First-principles data

Calculations on the (101) Zn$_{2}$Hf$_{3}$ surface [P4/mmm] (d$_{slab}$ = 9.5 Å) with GGA-PBEsol yield an E$_{vac}$ − E$_{F}$ of 4.08 eV.

Calculations on an isolated sheet of gray As (N = 3 layers) with rVV10 (remark: doubtful) yield an E$_{vac}$ − E$_{F}$ of 4.53 eV. Experimentally, As (R-3m) has a work function of 4.79 eV (photoelectric).

Calculations on the (100) ZnNiRhTa surface [I$\bar{4}$m2] (d$_{slab}$ = 7.7 Å) with WC yield an E$_{vac}$ − E$_{F}$ of 4.20 eV.

Calculations on the (001) Sc$_{2}$N surface [I4$_{1}$/amd] (d$_{slab}$ = 4.7 Å) with r²SCAN yield an E$_{vac}$ − E$_{F}$ of 2.75 eV.